orthorhombic LaYNiCu [Amm2, #38]
functional: MACE-MPA-0 (machine-learned potential)
formation enthalpy: -0.29 eV per atom

Y2Pt2In3 [C2/m], (001) surface, 6.8 Å film
functional: DFT-HSE06
calculated band gap E_g: 0.00 eV

cubic Ag7Sn [Fm-3m, #225], Sn-site Ge (Ge_Sn), sublattice concentration 1/4
functional: rev-vdW-DF2
remark: doubtful
density of states within about 0.4 eV of the Fermi energy: 0.298 states/eV per atom

orthorhombic RhIn2S4 [Imma, #74]
functional: HISS
density of states within about 0.4 eV of the Fermi energy: 0.224 states/eV per atom

monoclinic Mg7ZnO8 [Cm, #8], neutral O vacancy (V_O) (site 2 of 8), 32-atom simulation cell
functional: r2SCAN+D3(BJ)
calculated widest gap in the density of states around E_F: 2.538 eV
calculated energy of the lowest unoccupied state relative to the highest occupied state: 2.538 eV

tetragonal FePdP (100) [P4/nmm, #129], 7.2 Å slab
functional: r2SCAN+rVV10
net magnetic moment μ: 0.77 μ_B/atom

hexagonal FeGe [P6/mmm]
functional: v2-sregTM
density of states within about 0.4 eV of the Fermi energy: 0.740 states/eV per atom
degree of spin polarisation around E_F: -40.65 %
highest spin magnetic moment among all atomic sites: 1.471 μ_B
experiment: ordered moment 1.67 μB (hexagonal, for Fe, 4.2 K)

tetragonal NiCu2Al3 (110) [P4/mmm, #123], 10.4 Å slab
functional: r2SCAN+rVV10
workfunction: 4.72 eV

monoclinic Cd2Si2As3P [C2, #5]
functional: r2SCAN+D4
electron effective mass: 0.12 mₑ

stannite-type MgCu2SnSe4, neutral Sn vacancy (V_Sn), supercell size: 32 atoms, reference: pure elements
functional: PBEsol+D3
remark: doubtful: it includes the strain energy of another functional's geometry
E_f: 3.73 eV

Cu3Au-type NbIr3, Bi substituting for Ir, 1 in 24
functional: AM05
density of states within about 0.4 eV of the Fermi energy: 0.441 states/eV per atom

rhombohedral InCrO2 [R-3m, #166], Cr-site Ni (Ni_Cr), sublattice concentration 1/7
functional: DFT-HSE06
calculated energy of the lowest unoccupied state relative to the highest occupied state: 0.000 eV
net spin magnetic moment per cell: 19 μ_B
highest spin magnetic moment among all atomic sites: 2.873 μ_B

TlGaSe2 [I4/mcm], (100) surface, 4.0 Å film
functional: DFT-PBEsol
E_vac − E_CBM: 4.62 eV

orthorhombic NiB4O7 [Cmcm, #63], B-site Ge (Ge_B) (site 2 of 2), 12.5% Ge-doped
functional: DFT-r2SCAN
cell parameter a: 11.23 Å
b-axis length: 6.632 Å
c: 5.221 Å
average bond length at the dopant site (4 nearest neighbors): 1.722 Å
relative change in volume per atom: 9.084 %

Y2RhSi3 [P63/mmc], Hf substituting for Y (next to 12 Si), 1 in 8
functional: DFT-r2SCAN
cell parameter a: 8.115 Å
c: 7.810 Å
average bond length at the dopant site (12 nearest neighbors): 3.019 Å
relative change in volume per atom: -2.541 %

tetragonal In3GaAs3P [P4/mmm, #123]
functional: MS1
calculated band gap E_g: 0.00 eV